First-principles data

[r2SCAN meta-GGA] Ce15BiO32 (space group Im-3m): E_f = -3.53 eV atom⁻¹
[r2SCAN meta-GGA] Li2BaAl2O2N2 (space group P4/m): E_f = -1.75 eV atom⁻¹
[DFT (PBEsol)] Ta3W12MoN24 (space group P-31m): E_f = -0.74 eV atom⁻¹
[r2SCAN+rVV10] LiScTe2 (space group R-3m): E_f = -1.38 eV atom⁻¹
[r2SCAN+rVV10] BaSrGaSbO6 (space group F-43m): E_f = -2.52 eV atom⁻¹
[r2SCAN meta-GGA] BaIrO3 (space group Pnma): E_f = -1.83 eV atom⁻¹
[r2SCAN+rVV10] Li9Cu7Te8 (space group F-43m): E_f = -0.65 eV atom⁻¹
[r2SCAN meta-GGA] Y2CoCuSn2 (space group P21/m): E_f = -0.57 eV atom⁻¹